With DFT-PBEsol, we obtain for LiAuAsCl (0 1 0) (Pmmn, #59) (d$_{slab}$ = 7.1 Å) (remark: doubtful) an electronic DOS in a window of about ±0.2 eV centered on the Fermi energy of 0.291 states/eV per atom. Calculations on Hf2Cd (I4/mmm) with r²SCAN+rVV10 yield an electronic DOS in a window of about ±0.2 eV centered on the Fermi energy of 0.637 states/eV per atom and a mean Fermi speed of 3.522 10⁵ m/s. Calculations on rhombohedral Sb (0001) (R$\bar{3}$m, #166) (d$_{slab}$ = 11.0 Å) with DFT-PBE (remark: doubtful: the k-mesh, or the interpolation on it, may be too coarse) yield an electronic DOS in a window of about ±0.2 eV centered on the Fermi energy of 0.065 states/eV per atom. With PBE+D3(BJ), we obtain for NbWSe4 (Cm) an electronic DOS in a window of about ±0.2 eV centered on the Fermi energy of 0.495 states/eV per atom.